Computed values

## Au₂ZnGeS₄ in I4̄2m
MACE-MPA-0 (machine-learned potential) results
formation energy: -0.22 eV/atom

## Hf₂IrSi₂ in Immm
SevenNet-0 (machine-learned potential) results
formation energy: -0.96 eV/atom

## AgBO₂ in C2/c
LDA results
remark: doubtful: it includes the strain energy of another functional's geometry
formation energy: -1.69 eV/atom

## CaCN2 in R-3m
PBEsol results
formation energy: -0.95 eV/atom
measured: formation enthalpy -84 kcal/mol (298 K)

## NbMo in Fd3̄m
PET-OMAD-S (machine-learned potential) results
formation energy: -0.08 eV/atom

## PbSb2O6-type MnSb₂O₆
HSE06 results
formation energy: -1.54 eV/atom

## ordered Hf₀.₅Zr₀.₅C in P4/mmm
optB88-vdW results
remark: doubtful: it includes the strain energy of another functional's geometry
formation energy: -1.10 eV/atom

## CdCo₂P₂ in I4/mmm
SevenNet-l3i5 (machine-learned potential) results
formation energy: -0.40 eV/atom